Ca2BiF in P21/c, F vacancy by DD-RSH-CAM -> charge-state transition level (+/0) referenced to the VBM 0.73 eV, charge-state transition level (+/0) under the CBM 1.02 eV, charge-state transition level (0/-) referenced to the VBM 1.70 eV, charge-state transition level (0/-) under the CBM 0.05 eV
TeSe in P1, Se vacancy, Wyckoff position 1a (0.5, 0.23, 0.68) by DFT-HSE06 (remark: further charges may be stable) -> charge-state transition level (0/-) referenced to the VBM 0.44 eV, charge-state transition level (0/-) under the CBM 0.58 eV, charge-state transition level (-/2-) referenced to the VBM 0.65 eV, charge-state transition level (-/2-) under the CBM 0.37 eV
Na3AsS3 in P213, native As interstitial by r²SCAN with HSE06 band edges (remark: further charges may be stable) -> charge-state transition level (3+/+) referenced to the VBM 0.15 eV, charge-state transition level (3+/+) under the CBM 3.28 eV
Cu2CdSiSe2S2 in C2, N substituting for S by DFT-HSE06 (remark: further charges may be stable) -> charge-state transition level (0/-) referenced to the VBM 0.48 eV, charge-state transition level (0/-) under the CBM 1.39 eV